Computed values

With PET-OMat-S (machine-learned potential), we obtain for tantala [Pmm2] (+0.5% [001] uniaxial strain) a strain energy per atom of 0.264 meV/atom and a uniaxial normal stress (compression negative) of 1.350 GPa. Calculations on Hf3ZrN4 [C2/m] (-3% uniaxial strain along [010]) with PET-OMat-S (machine-learned potential) yield a strain energy per atom of 10.85 meV/atom and a uniaxial normal stress (compression negative) of -10.26 GPa. Calculations on CaCdPb [P-62m] (-1% [1-100] uniaxial strain) with MACE-MPA-0 (machine-learned potential) yield a strain energy per atom of 0.318 meV/atom and a uniaxial normal stress (compression negative) of -0.363 GPa. With PET-OMAD-S (machine-learned potential), we obtain for Ge2Si3 [R-3m] (+1.5% biaxial strain in the (11-20) plane) a strain energy per atom of 4.887 meV/atom and a ⟨σ∥⟩ (tension positive) of 2.411 GPa.